| Compound | Space group | Case | Functional | Remark | Mean radius of the first coordination shell around the tantalum site [angstrom] |
|---|---|---|---|---|---|
| TiTaO4 | C2/m | - | r2SCAN | - | 1.791 |
| NbTa4PtAl2 | Pm | - | r2SCAN | doubtful: the result may have an error that comes from the set-up or the analysis | 2.848 |
| Nb4W2Ta3 | P-3m1 | on the lattice of Nb4W2Mo3 | r2SCAN | doubtful: the result may have an error that comes from the set-up or the analysis | 2.930 |